cubic AgCoF6K2 in Fm-3m; DFT (PBE); density of electronic states g(E) within roughly 0.2 eV on either side of the Fermi level: 0.969 states/eV per atom; DOS spin polarization near EF: -71.03 %; max. atomic spin moment ms: 2.781 μ_B
IrAl in Pm-3m, on the lattice of CoAl; DFT (PBE); density of electronic states g(E) within roughly 0.2 eV on either side of the Fermi level: 0.155 states/eV per atom; mean Fermi speed: 4.493 10⁵ m/s; G_VRH: 196.9 GPa; Young's modulus E in the Hill approximation: 518.3 GPa; stiffness matrix element C11: 658.5 GPa; stiffness matrix element C12: 376.4 GPa
rhombohedral Cu3SbTe4 in R3m, at p = 1.5 GPa; PBE+D2; density of electronic states g(E) within roughly 0.2 eV on either side of the Fermi level: 0.563 states/eV per atom
cubic AuNiRhZn in F-43m; DFT (r2SCAN); density of electronic states g(E) within roughly 0.2 eV on either side of the Fermi level: 0.818 states/eV per atom; mean Fermi speed: 2.254 10⁵ m/s; DOS spin polarization near EF: -75.27 %; max. atomic spin moment ms: 0.766 μ_B